First-principles data

| compound | symmetry | case | functional | remark | conduction-band effective mass [m₀] |
|---|---|---|---|---|---|
| ordered SrHf0.5Ti0.5O3 | #123 | at a pressure of 20 GPa | DFT-PBEsol | - | 0.56 |
| TaNbO5 (tantalum niobium oxide) | #107 | at a pressure of 8 GPa | GLLB-SC | - | 0.51 |
| GeSi2O6 | #21 | - | DFT-PBE | - | 0.55 |
| HfZr3O8 | Immm | - | DFT-r2SCAN | doubtful | 0.85 |
| ordered Cd0.5Hg0.5ZrS3 | #155 | - | DFT-PBEsol | - | 0.39 |
| BaSrZr2O6 | P4/mmm | +1.8% shear strain between [100] and [001] | DFT-PBEsol | doubtful: the result may have an error that comes from the set-up or the analysis | 0.49 |
| PbSi4C5 | #160 | - | DFT-r2SCAN | - | 0.37 |
| CaSrTi2O6 | Amm2 | -3% biaxial strain in the (001) plane, other dimensions held | DFT-r2SCAN | - | 0.59 |
| MgZnO2 | P3m1 | +3% biaxial strain in the (0001) plane, other dimensions held | DFT-PBEsol | - | 0.24 |
| KLaHf2O6 (potassium lanthanum hafnium oxide) | #123 | - | AM05 | doubtful | 0.60 |
| ordered In0.25Sc0.75N | #187 | [11-20]–[0001] shear strain: +0.75% | PBE+D3(BJ)-ATM | - | 0.26 |
| HfZrSiO6 | #156 | - | DFT-PBEsol | - | 1.44 |
| Hf2Zr3O10 | R-3m | at 2 GPa | mBJ | - | 1.32 |
| Li2TaSbO6 | #146 | - | SCAN | - | 0.66 |
| Sr3HfZr2O9 (strontium hafnium zirconium oxide) | #123 | +1% uniaxial deformation along [001] | rev-vdW-DF2 | - | 0.49 |
| ScInN2 | P-3m1 | - | DFT-PBE | - | 0.37 |
| Sc2In2AlN5 | R3m | - | DFT-PBEsol | - | 0.40 |
| In5AlN6 (indium aluminum nitride) | #146 | - | rSCAN | - | 0.08 |
| Ruddlesden–Popper Sr3Ti2O7 | I4/mmm | +2% biaxial strain in the (001) plane | AM05 | - | 0.61 |
| AgBiCl4 (silver bismuth chloride) | - | ultrathin sheet, uniaxial strain ε_xx = +4%, x ∥ shortest lattice vector | DFT-PBE | doubtful | 0.63 |
| BiSbS3 | - | ultrathin sheet | DFT-PBEsol | - | 0.15 |
| ScGe2SbTe5 | #156 | [11-20]–[0001] shear strain: +0.75% | DFT (LDA) | - | 0.38 |
| PbCdSSe | #156 | +0.5% uniaxial deformation along [11-20] | DFT-PBEsol | doubtful | 0.27 |
| cubic CaTiO3 | #221 | - | LDA (VWN) | - | 0.51 |